{"compound": "LuVO4 (lutetium orthovanadate)", "space_group": "C2/c, monoclinic", "system": "Pt-on-Lu substitution (Pt_Lu), 1 in 4", "method": "r²SCAN", "net spin moment of the cell [μB]": 1, "largest spin moment on one atom [μB]": 0.506}
{"compound": "Rb2NaCuF6", "space_group": "Fm-3m", "system": "Cd substituting for Cu, 1 in 4", "method": "optB86b-vdW", "remark": "doubtful: the moment doesn't fit the electron count, so bands are partly filled on this k-mesh", "net spin moment of the cell [μB]": 6.508, "largest spin moment on one atom [μB]": 1.015}
{"compound": "Sr2As", "space_group": "I4/mmm, tetragonal", "system": "neutral Sr vacancy defect (VSr) (8-fold site), 30-atom cell", "method": "DFT-LDA", "net spin moment of the cell [μB]": 0.018, "largest spin moment on one atom [μB]": 0.002}
{"compound": "HgScRbBr6", "space_group": "P312, trigonal", "system": "neutral Br vacancy defect (VBr), 27-atom cell", "method": "DFT-LDA", "remark": "doubtful", "net spin moment of the cell [μB]": 0.000, "largest spin moment on one atom [μB]": 0.000}
{"compound": "In2PBi", "space_group": "I-42d, tetragonal", "system": "Sn-on-Bi substitution (SnBi), 1 in 8", "method": "AK13", "remark": "doubtful", "net spin moment of the cell [μB]": 0.242, "largest spin moment on one atom [μB]": 0.076}
{"compound": "CuP2O4H4", "space_group": "P21/c", "system": "Si substituting for P, 12.5% Si", "method": "r2SCAN+D3(BJ)", "net spin moment of the cell [μB]": 3, "largest spin moment on one atom [μB]": 0.743}
{"compound": "V3Ta3O13", "space_group": "Cm, monoclinic", "system": "S-on-O substitution (S_O) (site 12 of 13), 1 in 26", "method": "GGA-PBEsol", "remark": "doubtful: it relaxed to a cell whose proportions differ from the given one's by over 8%", "net spin moment of the cell [μB]": 8, "largest spin moment on one atom [μB]": 1.165}
{"compound": "scheelite-type strontium molybdate", "space_group": "I41/a, tetragonal", "system": "Mg-on-Mo substitution (MgMo), 1 in 4", "method": "SCAN+rVV10", "net spin moment of the cell [μB]": 4, "largest spin moment on one atom [μB]": 0.730}
{"compound": "PuNa3O4", "space_group": "Fmmm, orthorhombic", "system": "neutral Na vacancy defect (VNa) (site 3 of 3), 32-atom cell", "method": "GGA-PBEsol", "net spin moment of the cell [μB]": 11, "largest spin moment on one atom [μB]": 2.410}
{"compound": "Mn2Ba2As2O", "space_group": "C2/m, monoclinic", "system": "neutral As vacancy defect (VAs), 28-atom cell", "method": "r²SCAN", "remark": "doubtful: the moment doesn't fit the electron count, so bands are partly filled on this k-mesh", "net spin moment of the cell [μB]": 0.501, "largest spin moment on one atom [μB]": 3.925}
{"compound": "MgLi2I4", "space_group": "Cmmm, orthorhombic", "system": "Se-on-I substitution (SeI) (5-fold site), 1 in 16", "method": "GGA-PBEsol", "net spin moment of the cell [μB]": 0.994, "largest spin moment on one atom [μB]": 0.335}
{"compound": "Tl2MnSnTe4", "space_group": "I-42m", "system": "Mg substituting for Tl, 1 in 8", "method": "r²SCAN", "remark": "not the ground state", "net spin moment of the cell [μB]": 19, "largest spin moment on one atom [μB]": 4.505}
{"compound": "RbMnO6I", "space_group": "P312", "system": "neutral Mn interstitial, 27-atom cell", "method": "PBEsol+U", "net spin moment of the cell [μB]": 16, "largest spin moment on one atom [μB]": 4.732}
{"compound": "GaAl5P3As3", "space_group": "Pmm2", "system": "neutral Al vacancy (site 1 of 5), 24-atom cell", "method": "DSH", "remark": "doubtful", "net spin moment of the cell [μB]": 0.250, "largest spin moment on one atom [μB]": 0.029}
{"compound": "TlKI2", "space_group": "R-3m, rhombohedral", "system": "Cd-on-Tl substitution (CdTl), 1 in 7", "method": "MS-PBEl", "net spin moment of the cell [μB]": 0.998, "largest spin moment on one atom [μB]": 0.339}
{"compound": "Mg2SiO4 (magnesium orthosilicate)", "space_group": "P-3m1, trigonal", "system": "In-on-Si substitution (InSi), 1 in 6", "method": "AM05", "net spin moment of the cell [μB]": 0.992, "largest spin moment on one atom [μB]": 0.155}